Simulation summary

An ordered monolayer of the thiol C18H38S (R-SH → RS* + ½ H2, R = octadecyl) on unmodified cobalt (0001) was studied in optB88-vdW on rev-vdW-DF2 geometries (remark: this kind of calculation missed its lab check), where its packing density with the lowest energy per molecule (out of 3.81, 4.76 and 5.44) equals 5.44 molecules/nm². Within r2SCAN+rVV10, the reaction Mg-O-H* + InMe3 → Mg-O-InMe2* + CH4 (next cycle's ligand exchange; following O-H* + MgCp2 → O-Mg(C5H5)* + CpH and then O-Mg(C5H5)* + H2O → O-Mg(OH)* + CpH; the grafted Mg is bonded to two O and one OH of the surface) on α-cristobalite SiO₂(101) at a hydroxyl coverage of 4.9 nm⁻² (one OH per silanol Si) (cell area 1.63 nm²) (remark: this method missed its lab check on barriers; the reference surface relaxed to a lower form; the starting fragment isn't quite the equation's) is found to have an activation barrier (from the adsorbed state) of 0.30 eV, a transition-state energy (relative to the separated reactants) of -0.86 eV and a reverse barrier (from the adsorbed products) of 1.52 eV. Si-N bond breaking by HF₂⁻(aq) in SiBN modeled as a Si(NH₂)₃-NHBH₂ cluster (with 3 extra explicit water molecules and 1 M etchant, via an associative route) was studied in r2SCAN-D4/SMD//B3LYP-D4 (remark: this method missed its lab check; probably overstates the barrier, as another protonated group would leave first; ωB97M-V's Si-N barriers are far below those from measured etch rates), where its Gibbs energy barrier at 25 °C (largest rise from the reactants or any minimum reached first, even off the path) equals 75.8 kJ/mol and its log10 of the Eyring rate per bond in s⁻¹ (25 °C, 1 mol/L of etchant) equals -0.5. Within r2SCAN-D4/SMD//B3LYP-D4, HF₂⁻ attack on Si(SiH₃)₃–Br (molecular model of silicon after a halogen etch) in water with rupture of the Si–Br bond (with 2 extra explicit water molecules and 1 M etchant, via an associative route) (remark: this method missed its lab check; the change with temperature is unreliable; rough, as its top isn't a saddle) is found to have a log10 of the Eyring rate per bond in s⁻¹ (80 °C, 1 mol/L of etchant) of 7.2. an O vacancy with one H inside, in amorphous InHfO (cation ratio In:Hf = 5:1) (site-averaged, Fermi level at the conduction band minimum (n-type limit), ½O₂ and ½H₂ references) was studied in DD-PBE0 (remark: a learned potential made the glass; not checked against measurements), where its formation energy (charge +1) equals 3.29 eV. gaseous CoCp(chd) (name: (1,3-cyclohexadiene)(cyclopentadienyl)cobalt) was studied in G0W0@ωB97X-D3(BJ)//ωB97X-D3(BJ) (remark: not checked against measurements), where its binding energy of occupied level 25 (counted from the highest, with levels of like energy grouped) equals 23.6 eV, its binding energy of occupied level 26 (counted from the highest, with levels of like energy grouped) equals 26.0 eV and its binding energy of occupied level 27 (counted from the highest, with levels of like energy grouped) equals 27.0 eV. Within PBEsol, Th diffusion along the coincident-site Ir(111)/TaN(0001) heterointerface (N-terminated, WC-type TaN) (16:13 coincidence cell, rotation angle 13.9°, TaN strained by 2.7% and 2.7%) (remark: the same calculation in r2SCAN missed its lab check; an idealized interface) is found to have a migration barrier of the Th interstitial or interstitialcy (along [1-21]) of 3.21 eV. Within DD-PBE0 on r2SCAN geometries, an extra Sn atom in porous organosilicate glass (SiCOH) with two methyl groups to three Si (Fermi level in the centre of the gap) (remark: not checked against measurements; the glass is a bond-switching model; a higher charge may be more stable; no lower charge was tried) is found to have a most stable charge state of 1 e. The removal of one surface atom as MgF2(g) on fluorinated MgO(111) (13.1 nm⁻² bridging F) after adsorption of 6.6 nm⁻² HF (0.92 nm² supercell) was studied in HSE06//r2SCAN+rVV10 (remark: not checked against measurements; a rebuilt layer, which a real surface needn't reach; an upper bound), where its removal energy (at the easiest site found, with any ligands taken from the surface) equals 4.09 eV. The magnesium–boron complex (Mg_B–B_N) in h-boron nitride [P6₃/mmc] (at the measured lattice, charge 0, spin 1/2, about C1 symmetry, nucleus: N with 3 B at 1.41 to 1.46 Å, 2.67 Å from the atom with the most spin) was studied in HSE06, where its principal ¹⁴N hyperfine value (smallest in size) equals -0.47 MHz, its principal ¹⁴N hyperfine value (middle in size) equals -1.00 MHz, its principal ¹⁴N hyperfine value (largest in size) equals 4.14 MHz and its core-polarization part of the isotropic ¹⁴N hyperfine coupling equals -1.61 MHz. Within RPBE on r2SCAN geometries, tantalum-site magnesium (Mg_Ta) in TaN (tantalum mononitride) [P-6m2] (Δμ_i ≤ 0 and vacancy E_f ≥ 0 as the only bounds on the rich limits, no limits from other compounds) (remark: not checked against measurements) is found to have a solution energy (Ta-rich, Mg from bulk Mg) of 2.22 eV and a solution energy (N-rich, Mg from bulk Mg) of 0.33 eV. scission of surface-bound SiBrCH₃ into surface-bound CH₃ and SiBr on W(110) was studied in optB88-vdW//rev-vdW-DF2 (remark: not checked against measurements), where its reaction energy (each species adsorbed separately) equals -3.10 eV.